At the r2SCAN+U level, a random alloy of Ta2V0.667Mg0.333O6 in P42/mnm shows a ΔEf of -3.10 eV atom⁻¹.